Simulation summary

Compound	Case	Method	Remark	Thermodynamic threshold (T = 0 K) [eV]
gas-phase dissociative ionization e⁻ + GeH2(NCMe) → GeH2⁺ (as loosely held pieces) + MeCN + 2 e⁻	NCMe: acetonitrile	r2SCAN-D4//ωB97X-D3(BJ)	not checked against measurements	9.72
process SeO2Br2(g) + e⁻ → SeOBr2(g) + O⁺(g) + 2e⁻	-	ωB97M-V//ωB97X-D3(BJ)	not checked against measurements	15.98